Simulation summary

compound, space group, case, method, remark, result
trigonal NiLiOS, No. 156, -, r2SCAN+rVV10, -, formation enthalpy -1.03 eV/atom
monoclinic PbGeSi8, No. 8, -, GFN1-xTB (tight binding), -, electronic density of states near the Fermi level (within about 0.4 eV) 0.205 states/eV per atom
HfSnO4, Cmmm, "(010) surface, 13.7 Å film", HSE06@PBE, -, VBM depth below vacuum 8.72 eV
orthorhombic FeS2, -, "neutral vacancy on the iron sublattice (VFe), Fe-rich limit, 48-atom supercell", PBEsol, -, energy of formation 3.49 eV
δ-MoN, No. 186, -, PBE, -, electronic density of states near the Fermi level (within about 0.4 eV) 0.408 states/eV per atom
orthorhombic Zn2BeS2Te(010) surface, No. 44, 7.8-Å-thick slab, PBE+D3(BJ), doubtful: it includes the strain energy of another functional's geometry, surface energy γ 0.63 J/m2
monoclinic Fe2TeSO8F2, No. 5, -, PBEsol, not the ground state, formation enthalpy -1.27 eV/atom
monoclinic InScY6N8, No. 12, "barium atom occupying an yttrium lattice site (BaY) (site 2 of 3), 1 out of 12", r2SCAN, "doubtful: the moment doesn't fit the electron count, so bands are partly filled on this k-mesh", total spin moment ms of the cell 0.887 Bohr magnetons; max. atomic spin moment ms 0.106 Bohr magnetons